With r²SCAN, we obtain for a vacant N site near the interface of Si3N4 on both polar faces of Al0.25Ga0.75N (1.4 Å into the amorphous Si3N4 from interface 2, the N face, (000-1), of Al0.25Ga0.75N against Si3N4, at a site bonded to 3 Si) (remark: one site in one model; not converged with the cell's size; the same calculation in HSE06 missed its lab check) a Fermi level position above the Al0.25Ga0.75N VBM where the stable charge state changes between +1 and -1 of 2.35 eV. Calculations on an O vacancy near the interface of Al2O3 on Al0.25Ga0.75N(0001) (4.8 Å into the amorphous Al2O3 from interface 1, the Ga face, (0001), of Al0.25Ga0.75N against Al2O3, at a site bonded to 3 Al) with TASK (remark: one site in one model; a nearby site is lower; a lower state of another sort isn't counted; not converged with the cell's size; a lower structure may be missing; the same calculation in HSE06 missed its lab check) yield a Fermi level position above the Al0.25Ga0.75N VBM where the stable charge state changes between +2 and +1 of 1.71 eV.